Computed values

the oxygen-containing 52.2° asymmetric Σ75 boundary with GB planes (3 4̄ 0) and (2 1̄1 10) in bcc tungsten (most stable arrangement found, 2.66 solute atoms per nm²) was studied in r2SCAN (remark: not checked against measurements; the solute changed the boundary's structure; a lower structure may exist), where its average E_seg per solute atom with respect to the preferred site in bulk W, negative if bound equals -3.51 eV.